First-principles data

cubic boron arsenide (space group F-43m, no. 216), As_{B}-H_{i}, charge +1, atom: As with 1 H at 1.53 Å, 3 B at 2.05 Å and 1 As at 2.57 Å, bonded to the defect's own As; r2SCAN ΔSCF (remark: such values missed their lab check; one k-point can split like atoms by about 0.3 eV); As 3d core-electron binding energy shift (ΔCEBE) relative to the pristine lattice: 0.21 eV; initial-state contribution to the As 3d core-level shift relative to the perfect crystal: 0.32 eV; final-state relaxation contribution to the As 3d BE shift from the perfect-lattice value: -0.11 eV
gallium arsenide, B_{Ga}-V_{As}, charge +3, atom: As with 1 B at 2.05 Å and 3 Ga at 2.52 to 2.53 Å, 2.1 Å from the defect; PBEsol ΔSCF on r2SCAN geometries (remark: such values missed their lab check; one k-point can split like atoms by about 0.3 eV); As 3d core-electron binding energy shift (ΔCEBE) relative to the pristine lattice: 0.85 eV